DFT results

With r²SCAN+rVV10, we obtain for the reaction Si-O + HF → Si-F + H-O of one molecule with one Si-O bond in amorphous-phase Zn2SiO4 (at one 1.65 Å bond picked as typical, with the attacked Si bonded to 4 O, and the leaving O to 1 Si and 2 Zn at angles of 117° and 134° to the bond) (remark: barely checked against measurements; a learned potential made the glass; other bonds change too; probably about 0.2 eV too low, to judge by coupled cluster on molecules; the search is unsure in glasses with a metal; the highest of 3 saddles; includes the molecule's move from another atom, where it may react more easily) an ETS − E(lowest state of the molecule beside the bond) of 1.00 eV.
Calculations on the H3PO4-aided breaking of the Si-Si bond by H2O under aqueous conditions in silicon modeled as the cluster Si(OH)3-SiH3 (3 further explicit waters, etchant at 1 mol/L, associative path) with r²SCAN-D4/SMD//B3LYP-D4 (remark: this method missed its lab check; in ωB97M-V/SMD it lies below a neighboring minimum, so is no barrier from that side) yield a G(TS1) − G(separated reactants) for Si–O formation at 25 °C of 64.8 kJ/mol.
Calculations on a cadmium dopant on a silicon site (Cd_Si) in low quartz (SiO2) with HSE06 yield a zero-phonon line (ZPL) for electron capture at q = -1 of 4.60 eV, an E_rel (e⁻ capture at q = -1) of 0.93 eV, an average phonon energy for electron capture in charge state -1 of 98 meV, a classical barrier for electron capture by multiphonon emission at a center of charge -1 of 3.62 eV, an emission maximum assuming radiative electron capture by a center of charge -1 of 3.67 eV and a PL FWHM (300 K, electron capture, initial charge -1) of 0.73 eV.
Calculations on the band of the Si-N stretch of NH2 bonded to Si (mixed with the motion of the slab's own bonds; one mode per cell) at the reacting site after the step N-H* + HfCp(NMe2)3 → N-Hf(C5H5)(NMe2)2* + HNMe2 on β-Si3N4(0001) with surface densities of 6.0 nm⁻² for NH2 and 6.0 nm⁻² for NH (1.5 nm² cell) with r²SCAN+rVV10 (remark: such values missed their lab check in r2SCAN+rVV10; the product may have lower forms) yield a wave number (harmonic) of 855 cm-1.
Calculations on the [Fe(NH3)5(H2O)]²⁺ complex in water (octahedral, quintet) with ωB97M-V/SMD//B3LYP-D4 with no outer waters yield a highest occupied MO energy of -8.195 eV, a lowest unoccupied molecular orbital (LUMO) energy (state may be diffuse) of 0.640 eV, a solvation energy from a continuum solvent model of -788.1 kJ/mol and a dipole moment relative to the centre of mass of 1.79 D.
With r²SCAN+rVV10//rev-vdW-DF2, we obtain for CH3CH2CH bound to the Si-terminated (210) face of HfSi (unit cell with b < c < a) (remark: the same calculation in rev-vdW-DF2 missed its lab check) an E_form using CH4 gas and H2 gas as references of 1.70 eV.
With PBE0-D3(BJ)/SMD//B3LYP-D4 with 12 explicit outer waters, we obtain for H⁺ release by N2H5⁺ in water to form its conjugate base N2H4 (ligand, in any protonation state: hydrazine) (remark: the method's mean absolute error on like measurements is 1.6 log units) an acid dissociation exponent at 25 °C of 5.6.
Calculations on an O atom (bonded to 3 Ga at 1.86 to 1.91 Å) in amorphous In-Ga-Zn oxide (In:Ga:Zn = 2:3:1) (defect-free, quenched sample 1) with LAK on r²SCAN geometries (remark: such values missed their lab check; a learned potential made the glass) yield a ¹⁷O QCC (C_Q) of 4.77 MHz.
Calculations on LaPt4In (No. 216) (r2SCAN structure) with r2SCAN yield a Fermi velocity averaged over the Fermi surface of 4.14 ×10⁵ m/s.
With r²SCAN+rVV10, we obtain for SiMe4 adsorbed on bare AlN(10-10) (coverage 1.08 per nm², reacted: split into SiC3H9 (on Al and N) and CH3 (on Al), 1 Si-C bond opened) (remark: not checked against measurements; other products may be lower) a reactive adsorption energy from the gas (negative if exothermic) of -2.25 eV.
With rev-vdW-DF2, we obtain for outward hopping of atomic C at the Nb(110) facet (1.6 C atoms/nm², from its most stable site 2.15 to 4.3 Å deep to that up to 2.15 Å deep) a ZPE-uncorrected overall barrier of 1.76 eV, a ΔE_ZPE (transition state minus initial state) of -0.04 eV and a preexponential factor A at 300 °C of 8.8e+12 s⁻¹.
Calculations on a C atom (in a molecule with no bond to the surface; bonded to H, O and 2 C) of intact adsorbed iPrOH on hydroxylated (0001) surface of α-Al2O3 with a bridging OH density of 15.3 nm⁻² (coverage 0.73 per nm²) with r²SCAN+rVV10 yield an internuclear distance of the carbon-hydrogen bond of 1.09 Å, an internuclear distance of the carbon-oxygen bond of 1.42 Å, a bond length d(C-C) of 1.52 Å and a perpendicular height above the outermost heavy atom of the adsorbate-free substrate of 3.4 Å.
With r2SCAN, we obtain for a Ga atom (bonded to 4 O; 2.96 Å from the defect) at interstitial H (charge -1; as H on metal; nearest metals In at 1.9 Å, In at 2.0 Å, Ga at 2.8 Å, Ga at 3.0 Å and In at 3.5 Å) in amorphous In-Ga-Zn oxide (In:Ga:Zn = 3:2:1) (remark: such values missed their lab check; a learned potential made the glass; the structure isn't a minimum in HSE06; usually not the lowest form at this charge) a ⁷¹Ga quadrupolar coupling constant C_Q of -24.6 MHz and an electric field gradient asymmetry parameter of 0.61.
Calculations on an osmium dopant on a gallium site (Os_Ga) in InGaZnO4 (No. 10) (Ga and Zn ordered in rows, charge +2, spin 1/2, about Cs symmetry, nucleus: Os with 5 O at 1.82 to 2.06 Å, part of the defect and with the most spin) with DD-PBE0 on HSE06 geometries (remark: transition-metal guests' couplings missed their lab check; the orbital term is left out, and may be large; the isotropic part lacks core polarization) yield a dipolar hyperfine coupling constant T of ¹⁸⁹Os (A∥ = A_iso + 2T) of -83.6 MHz.
Calculations on isolated Nb atom on a suspended pristine 1H-MoSe2 monolayer with HSE06+rVV10 on r²SCAN+rVV10 geometries (remark: the same calculation in r2SCAN+rVV10 missed its lab check; a lower state that displaces an atom of the sheet isn't counted) yield a binding energy at the global-minimum site with respect to the free atom, positive if bound of 3.47 eV.
With rev-vdW-DF2, we obtain for the reaction Rh(cyclo[CH2CHCHCHCHCH])(EtCp)* → Rh(EtCp)* + cyclo[CH2CHCHCHCHCH]* on Rh(111) (remark: this method missed its lab check; an earlier saddle may be higher) an energy barrier for the surface reaction from the adsorbed initial state of 0.61 eV.